DFT results

* a-InZnO (In:Zn = 5:1), O atom (neighbours In at 2.14 Å (which has 5 O), In at 2.18 Å (5 O), In at 2.28 Å (6 O), In at 2.33 Å (6 O); 2.43 Å from the defect) at interstitial H (charge -1; as H on metal; nearest metals In at 1.9 Å, In at 1.9 Å, In at 2.1 Å, In at 3.0 Å and In at 3.2 Å): LAK ΔSCF on r²SCAN geometries (remark: not checked against measurements; a learned potential made the glass; usually not the lowest form at this charge; without the cell's charged background, about 0.2 eV higher per unit of positive charge) O 1s chemical shift in binding energy, referenced to the average of all O sites in the defect-free film 0.17 eV